## Nb2Co3Al3 (P4mm), +1.5% uniaxial strain along [110]
PET-MAD-S 1.6 (machine-learned potential) results
energy difference ΔE with respect to the unstrained lattice: 2.619 meV/atom
uniaxial stress (+ tensile, − compressive): 3.990 GPa

## Ga$_{2}$VO$_{4}$ (No. 74)
HSE06 hybrid DFT results
largest on-site spin moment: 2.637 μ_B

## CsBiS2 (R3m)
PET-OMat-S (machine-learned potential) results
atomic volume: 31 Å³ per atom

## Cd$_{4}$Pb$_{2}$SSe$_{5}$ (No. 156)
HSE06 hybrid DFT results
calculated electronic band gap: 1.5 eV

## Ta$_{2}$Mg$_{2}$O$_{7}$ (No. 12)
M05-2X results
calculated electronic band gap: 8.9 eV

## α-Sr2VO4 (I4/mmm), -1.5% biaxial strain in the (001) plane
CHGNet 0.3.0 (machine-learned potential) results
energy difference ΔE with respect to the unstrained lattice: 2.938 meV/atom
average in-plane normal stress (+ tensile, − compressive): -2.592 GPa

## Ru$_{2}$CaBa$_{3}$Se$_{9}$ (No. 164)
SCAN results
remark: doubtful: it includes the strain energy of another functional's geometry
enthalpy of formation: -1.1 eV atom⁻¹

## Cd$_{4}$SSe$_{2}$Te (No. 115)
mBEEF results
hole effective mass m$_{h}$* harmonically averaged over directions: 0.294 m0

## NiSe$_{2}$ (No. 186)
HSE06+D3(BJ) results
DOS within ~0.2 eV of E$_{F}$: 0.310 states/eV per atom
polycrystalline shear modulus in the Voigt-Reuss-Hill approximation: 29.00 GPa
Young's modulus (Voigt–Reuss–Hill average): 76.81 GPa
elastic modulus C$_{11}$: 173.3 GPa
elastic modulus C$_{12}$: 76.20 GPa
elastic modulus C$_{13}$: 37.64 GPa

## Ce$_{3}$Te$_{4}$ (No. 220)
MACE-MPA-0 (machine-learned potential) results
atomic volume: 31 Å³ per atom

## Sc$_2$Ga$_4$AlInO$_{12}$ (C2, no. 5), +1% [100] uniaxial strain
r2SCAN meta-GGA results
atomic volume: 11 Å³ per atom

## Sn$_{2}$PbS$_{3}$ (No. 164), keeping the PbSn$_{2}$Se$_{3}$ lattice
DFT (PBEsol) results
lowest q = 0 optical phonon frequency ν$_{opt}$ (minus sign if imaginary): -97.49 cm⁻¹